Calculated properties

| Compound | Space group | System | Theory | Remark | Result |
|---|---|---|---|---|---|
| Ti4AgCu | P4/mmm | (110) surface, 6.2 Å film | DFT-PBEsol | - | E_vac − E_F 4.0 eV |
| ordered InSe0.75S0.25 | P3m1 | silicon replacing indium (SiIn) (site 3 of 4), site fraction 1/16 | PBE+D3(BJ) | - | length of lattice vector a 4.009 angstrom; c 16.26 angstrom; average distance from the dopant site to its 4 nearest neighbors 2.308 angstrom; change in average atomic volume -0.803 % |
| ordered Mg0.5Zn0.5Cl2 | C2/m | ultrathin sheet, 2-layer | HSE06@PBE | - | computed bandgap 6.0 eV |
| NbWS3Te | P3m1 | - | PBE+D3(BJ) | doubtful | density of states within about 0.4 eV of the Fermi energy 0.479 states/eV per atom |